Simulation summary

Formula	System	Theory	Remark	Zn 1s binding energy shift in the initial-state approximation, relative to the Zn mean in the pristine film [eV]	Initial-state zinc 1s core-electron binding energy minus that of the same atom without the defect [eV]
low-density amorphous structure of InGaZnO$_{4}$ at 5.24 grams per cubic centimetre	Zn atom (bonded to 4 O; 3.51 Å from the defect) at interstitial H (charge -1; as H on metal; nearest metals Ga at 1.6 Å, Ga at 1.8 Å, Ga at 2.6 Å, Zn at 2.7 Å and Zn at 3.4 Å)	r2SCAN	not checked against measurements; a learned potential made the glass; usually not the lowest form at this charge; without the cell's charged background, about 0.2 eV higher per unit of positive charge; with the core hole its sign may differ	0.29	-0.01
amorphous In-Zn oxide (In:Zn = 1:3)	Zn atom (bonded to 4 O; 3.12 Å from the defect) at an O vacancy (charge 0; the missing O was bonded to 1 In and 3 Zn; nearest metals Zn at 1.8 Å, Zn at 1.8 Å, Zn at 1.8 Å, In at 2.2 Å and Zn at 3.1 Å)	r2SCAN	not checked against measurements; a learned potential made the glass; includes a lasting rearrangement of the glass; with the core hole its sign may differ	-0.22	0.13
non-crystalline In–Ga–Zn oxide with [In]:[Ga]:[Zn] = 1:1:4	Zn atom (bonded to 4 O; to 5 O without the defect; 2.58 Å from the defect) at an O vacancy (charge 0; the missing O was bonded to 1 Ga and 3 Zn; nearest metals Zn at 1.5 Å, Ga at 1.6 Å, Zn at 2.2 Å, Zn at 2.6 Å and Zn at 2.8 Å)	r2SCAN	not checked against measurements; a learned potential made the glass; includes a lasting rearrangement of the glass; with the core hole its sign may differ	0.04	0.03